DFT results

With r2SCAN meta-GGA, we obtain for Zr3SnO8 [P1] a r2SCAN high-frequency relative permittivity of 4.70.
Calculations on GeAsSe [Pnna] with G0W0 from r²SCAN (with r²SCAN's spin-orbit coupling added) yield a calculated min. direct gap (G0W0, incl. SOC) of 2.62 eV and a calculated energy difference between the lowest direct and fundamental quasiparticle gaps (G₀W₀ including spin–orbit coupling) of 0.10 eV.
With r2SCAN meta-GGA, we obtain for Ti3Ir2In3 [P-62m] a formation energy of -0.62 eV per atom.
With r2SCAN meta-GGA, we obtain for the Zr2Ag(103) surface [I4/mmm] a surface formation energy of 1.62 J/m².